YPtGe [Cmc21] was studied in DFT-r2SCAN, where its energy of formation equals -1.19 eV per atom.
Within DFT-r2SCAN, TiVO4 [Cmmm] is found to have a volume of 10.1 Å³ per atom.
Within DFT-r2SCAN, VTeI [F-43m] is found to have a volume of 29.7 Å³ per atom.
Within DFT-r2SCAN, PaSc [I41/amd] (spin-restricted) is found to have a density of 9.53 g/cm³, a cohesive energy of 5.08 eV/atom and a states at Fermi level of 1.35 per eV per atom.
Within DFT-PBE, Li3Ni2Ga3 [Pn-3m] is found to have an energy of formation of -0.36 eV per atom.
Within DFT-r2SCAN, Sr2BeN2 [C2/m] is found to have a net moment of 0.00 μB per atom.
Within DFT-r2SCAN, Pb2CuMoO6 [C2/c] is found to have an energy of formation of -1.52 eV per atom.
VO [C2/m] was studied in r2SCAN linear response, Monte Carlo, where its Néel temperature by linear response equals 844 K.
BaV2O5(OH) [P1] was studied in r2SCAN+U, where its largest atomic moment equals 0.68 μB and its magnetisation equals 0.00 T.
Within DFT-PBE, Np2SnO2 [I4/mmm] is found to have an energy of formation of -1.93 eV per atom.
Within PBEsol, from the elastic constants, LaRu2AsP [P4/nmm] is found to have a longitudinal sound speed of a polycrystal of 4.84 km/s, a shear sound speed of a polycrystal of 2.73 km/s and a Debye temperature from the elastic constants of 334 K.
ScNbO [P4/nmm] was studied in DFT-r2SCAN, where its energy of formation equals -2.02 eV per atom.